Calculations on Fm-3m CaS(100) on R3m InSe(0001) with r2SCAN+rVV10 with HSE06 band edges yield a valence offset (film less substrate) of 0.0563 eV and a conduction offset (film less substrate) of 2.33 eV.